Calculated properties

r2SCAN run on SrTa₄W₃As₂ [P4/mmm], (001) surface plane, terminated at a different atomic plane finished: γ_surf = 1.11 J/m2
PBE run on BaNi₂P₂ [I4/mmm], (101) surface plane, spin polarization neglected finished: γ_surf = 0.74 J/m2
r²SCAN+rVV10 run on PtBe₅ [F4̄3m], (311) surface plane (remark: may be polar) finished: γ_surf = 2.63 J/m2
r2SCAN run on CsBaRh₄Ge₄ [Cmmm], (010) surface plane finished: γ_surf = 0.55 J/m2
r2SCAN run on La₂Cu₃As₃ [P6₃22], (101̄0) surface plane finished: γ_surf = 0.73 J/m2
r2SCAN run on KYTh₃As₅ [R3m], (0001) surface plane finished: γ_surf = 0.50 J/m2
r2SCAN run on La₂MgPd₂ [P4/mbm], (201) surface plane finished: γ_surf = 0.91 J/m2
r2SCAN run on CaAl2Si2 [P-3m1], (01-11) surface finished: γ_surf = 0.69 J/m2
r²SCAN+rVV10 run on Rb₃BN₂ [I4/mmm], (101) surface plane, terminated at a different atomic plane (remark: may be polar) finished: γ_surf = 0.39 J/m2
r²SCAN+rVV10 run on RaAuSb [P6₃/mmc], (101̄0) surface plane finished: γ_surf = 0.76 J/m2
r²SCAN+rVV10 run on BaGaSnH [P3m1], (011̄2) surface plane (remark: may be polar) finished: γ_surf = 0.88 J/m2
PBE run on Pt₂Zn [I4/mmm], (105) surface plane finished: γ_surf = 1.51 J/m2
r²SCAN+rVV10 run on Ta₅Si₂Sb [I4/mcm], (101) surface plane finished: γ_surf = 2.57 J/m2
r²SCAN+rVV10 run on GaZrTe [P4/nmm], (001) surface plane finished: γ_surf = 0.46 J/m2
r2SCAN run on CrIr [Pmma], (001) surface plane, spin polarization neglected finished: γ_surf = 2.65 J/m2
PBE run on BiTh2N2 [I4/mmm], (101) surface finished: γ_surf = 0.84 J/m2